Ca5LaCo6N6 (C222, No. 21) / r²SCAN / crystal density 4.71 g cm⁻³ / E_compound − E_competing phases 32 meV/atom / energy of cohesion 4.70 eV per atom / D(E_F) 0.34 per eV per atom
CsLaSn4S10 (P-1, No. 2) / HSE / calculated electronic band gap 2.18 eV
Sm2Cu3O6 (C2/m, No. 12) / r2SCAN+U / B_0 161 GPa
NbRuWTe6 (Pmn2_1, No. 31) / r2SCAN+rVV10 / crystal density 8.12 g cm⁻³ / E_compound − E_competing phases 35 meV/atom / energy of cohesion 4.42 eV per atom / D(E_F) 0.32 per eV per atom
Co3NiAlSi3(123) surface (P1, No. 1), NSP calculation / r²SCAN / surface energy 2.15 J/m^2
Mg2IrO4 (I4/mmm) / r²SCAN / V/N 10.3 Å3/atom
Ba2IrHO3 (Immm, No. 71) / r²SCAN / B_0 115 GPa
Sr3MnO4 (Pmmm, No. 47) / HSE / calculated electronic band gap 0.00 eV
CoFe3In4O12 (P6_3/mmc, No. 194) / r2SCAN+U (remark: the magnetic order is undecided) / largest atom-resolved magnetic moment 3.85 μ_B / saturation magnetization 0.00 T
CoSbO2(PO4) (P2/c) / r2SCAN+U+rVV10 / V/N 11.8 Å3/atom
CrIrO5 (C2), double counting: following, bands: pbesol, kelvin: 600 / PBEsol+DMFT at 600 K, paramagnetic / DMFT bandgap E_g in the PM phase 0.0 eV / mass enhancement m*/m from DFT+DMFT 1.27 / electronic specific heat coefficient γ per formula unit from dynamical mean-field theory 11.2 mJ/(mol K²) / long-time μ_loc (DMFT) 0.50 μ_B / equal-time local moment from DMFT 1.9 μ_B
ThHf2Fe9 (R-3m, No. 166) / r²SCAN / B_0 144 GPa
SrRhAl (I4/mmm) / r²SCAN / V/N 26.9 Å3/atom
Cr3TaS8 (P-6m2, No. 187) / r²SCAN / magnetic moment 0.05 μ_B/atom
Mn4N3 (I4/mmm) / r²SCAN / B_0 141 GPa
YFeSc2O6 (Pnma) / r2SCAN+U (remark: the magnetic order is undecided) / largest atom-resolved magnetic moment 3.72 μ_B / saturation magnetization 0.00 T / ferromagnetic stabilization energy relative to the lowest competing magnetic order -0.3 meV per magnetic atom
CaSn(CO3)2 (P2_1/c, No. 14) / r²SCAN / formation enthalpy -1.87 eV per atom
Ba2CuHgO4 (P4/mmm, No. 123) / r²SCAN / magnetic moment 0.00 μ_B/atom
TbTiTaN4 (Pnma) / r²SCAN / crystal density 8.55 g cm⁻³ / E_compound − E_competing phases -22 meV/atom
Mn2GaPo (P4/nmm, No. 129) / r²SCAN / largest atom-resolved magnetic moment 3.91 μ_B / saturation magnetization 0.00 T / abs(P(E_F)) 0.00 % / ferromagnetic stabilization energy relative to the lowest competing magnetic order -130 meV per magnetic atom
Y4MnFe3O12 (P2_1/c, No. 14) / HSE / calculated electronic band gap 2.18 eV
B2AsP (I-42d, No. 122) / derived from r2SCAN and from AFQMC on cohesion (with the RPA's size correction) / volumetric cohesive energy from auxiliary-field quantum Monte Carlo 0.39 eV/Å³
Ba3WInP4 (P2_12_12_1, No. 19) / r²SCAN / V/N 30.8 Å3/atom
AlVO4-type AlPO4(01-1) surface / r²SCAN / surface energy 0.60 J/m^2